r²SCAN+D4 run on alpha-CaF2 finished: calculated band gap = 8.07 eV; vs expt.: band gap = 12.6 eV
HSE06 run on ferroelectric LiTaO3, (11-20) surface, 7.8 Å film finished: calculated band gap = 4.61 eV; vs expt.: bulk LiTaO3 (R3c): band gap = 4.6 eV
vdW-DF-cx run on tetragonal SnSi3 (I-42d, #122) finished: calculated band gap = 0.00 eV
PBE run on W3Mo2 (C2/m), (110) surface, 12.6 Å film finished: calculated band gap = 0.00 eV
LDA run on trigonal Nb2CN (P-3m1, #164) finished: calculated band gap = 0.00 eV
vdW-DF-cx run on TiTaSi2 (P-6m2), (010) surface, 7.3 Å film finished: calculated band gap = 0.00 eV
HSE06@PBE run on monoclinic Ge2SiN4 (P21/m, #11) finished: calculated band gap = 4.11 eV
PBE run on Cs2TiBrCl5 (I4mm) finished: calculated band gap = 1.83 eV
LDA run on orthorhombic HfZr2CN2 (Imm2, #44), (010) surface, 6.9 Å film finished: calculated band gap = 0.00 eV
PBEsol run on pyrite-type MgTe2 (Pa-3) finished: calculated band gap = 1.00 eV
PBE run on tetragonal Ba2CoMnO5 (P4/mmm, #123) finished: calculated band gap = 0.00 eV
r2SCAN run on Co4Si3Ge (R3) finished: calculated band gap = 0.00 eV